Computed values

With r2SCAN+rVV10, we obtain for Sr2Mg4Bi3Sb in Amm2 (remark: doubtful: it includes the strain energy of another functional's geometry) an enthalpy of mixing ΔH_mix from the I4/mmm end members SrMg2Bi2 and SrMg2Sb2 of 0.751 meV/atom.